1. PbSi5C3Ge3 (P3m1, no. 156): GFN1-xTB (tight binding) lowest Γ-point phonon frequency excluding acoustic modes (imaginary reported as negative) 37.14 cm^-1
2. InGaPAs (R3m): PBE lowest Γ-point phonon frequency excluding acoustic modes (imaginary reported as negative) 56.10 cm^-1
3. CdZnTe2 (P3m1): BLYP lowest Γ-point phonon frequency excluding acoustic modes (imaginary reported as negative) 37.66 cm^-1
4. La3Pb (Pm-3m): r2SCAN+SOC lowest Γ-point phonon frequency excluding acoustic modes (imaginary reported as negative) 66.95 cm^-1
5. KEuPd5Cu5 (Cmm2): PET-OMat-S (machine-learned potential) lowest Γ-point phonon frequency excluding acoustic modes (imaginary reported as negative) 43.11 cm^-1
6. WRb4S4 (P-43m, no. 215): PET-OMat-S (machine-learned potential) lowest Γ-point phonon frequency excluding acoustic modes (imaginary reported as negative) 33.40 cm^-1
7. In3ScGa2N6 (C2, no. 5): PET-MAD-S 1.6 (machine-learned potential) lowest Γ-point phonon frequency excluding acoustic modes (imaginary reported as negative) -132.4 cm^-1
8. α-GeTe (R3m), -1.2% uniaxial strain along [0001]: PET-MAD-S 1.6 (machine-learned potential) lowest Γ-point phonon frequency excluding acoustic modes (imaginary reported as negative) 106.8 cm^-1
9. LaBiAl2O6 (P4/mmm): PBE lowest Γ-point phonon frequency excluding acoustic modes (imaginary reported as negative) -118.9 cm^-1, average ε∞ 6.057
10. h-BN (P63/mmc), +1.6% uniaxial strain along [1-100], other dimensions held: GFN1-xTB (tight binding) lowest Γ-point phonon frequency excluding acoustic modes (imaginary reported as negative) 18.85 cm^-1
11. MgZnO2 (P-4m2), +3.6% shear strain between [110] and [001]: PBEsol lowest Γ-point phonon frequency excluding acoustic modes (imaginary reported as negative) 111.1 cm^-1
12. AlTc2 (I4/mmm, no. 139), -0.75% uniaxial strain along [001]: PBEsol lowest Γ-point phonon frequency excluding acoustic modes (imaginary reported as negative) 270.8 cm^-1
13. Mg2CdZnO4 (P4/mmm), -3% biaxial strain in the (001) plane: LDA lowest Γ-point phonon frequency excluding acoustic modes (imaginary reported as negative) -60.63 cm^-1
14. HfNi2 (Fd-3m), on the lattice of HfZn2: PET-OMat-S (machine-learned potential) lowest Γ-point phonon frequency excluding acoustic modes (imaginary reported as negative) -28.79 cm^-1
15. CuMgSrAs2 (P3m1, no. 156): MACE-MPA-0 (machine-learned potential) lowest Γ-point phonon frequency excluding acoustic modes (imaginary reported as negative) 80.39 cm^-1
16. Al5GaP6 (Pmm2, no. 25), on the lattice of GaAl5As6: PBEsol lowest Γ-point phonon frequency excluding acoustic modes (imaginary reported as negative) 86.17 cm^-1, average ε∞ 9.147, orientationally averaged refractive index in the long-wavelength limit 3.025
17. Ru4Ag2PtNi (P4/mmm, no. 123): PET-OMat-S (machine-learned potential) lowest Γ-point phonon frequency excluding acoustic modes (imaginary reported as negative) -100.3 cm^-1
18. SnZrS4 (P2/m, no. 10), at 1.5 GPa: PBE+D3(BJ) lowest Γ-point phonon frequency excluding acoustic modes (imaginary reported as negative) 44.97 cm^-1
19. AlGaScN3 (Imm2, no. 44): MACE-MPA-0 (machine-learned potential) lowest Γ-point phonon frequency excluding acoustic modes (imaginary reported as negative) 37.77 cm^-1
20. Al3Cd5 (F222, no. 22): LDA lowest Γ-point phonon frequency excluding acoustic modes (imaginary reported as negative) 39.39 cm^-1
21. Nb3HfO8 (C2/m, no. 12): PET-OMat-S (machine-learned potential) lowest Γ-point phonon frequency excluding acoustic modes (imaginary reported as negative) -182.4 cm^-1
22. CuAl5Ir (P-6m2, no. 187): SevenNet-0 (machine-learned potential) lowest Γ-point phonon frequency excluding acoustic modes (imaginary reported as negative) 20.25 cm^-1
23. Zr3Ge3N8 (R-3m): PET-OMAD-S (machine-learned potential) lowest Γ-point phonon frequency excluding acoustic modes (imaginary reported as negative) -25.61 cm^-1
24. wurtzite BAs (P63mc): PET-OMat-S (machine-learned potential) lowest Γ-point phonon frequency excluding acoustic modes (imaginary reported as negative) 129.4 cm^-1